Simulation summary

LDA on r2SCAN+rVV10 geometries run on (0001) slab in vacuum with 6 cation layers cleaved from bulk wurtzite GaN (space group P6_3mc), 2×2 supercell, 3 OH⁻ adsorbed on the positive surface and as many H⁺ on the negative surface per 35 Å² cell (remark: not checked against measurements; sensitive to the arrangement of H) finished: E_vac(P+ face) − E_vac(P− face) = 0.85 eV
PBEsol on r2SCAN+rVV10 geometries run on vacuum-separated Hf0.5Zr0.5O2 (101) slab containing 8 cation planes and constructed from the non-centrosymmetric orthorhombic structure (space group Pca2_1), clean slab, c as the polar axis, Hf layers alternating with Zr layers (remark: not checked against measurements; it may have no barrier to the lower form; only metastable) finished: E_vac(P+ face) − E_vac(P− face) = -1.96 eV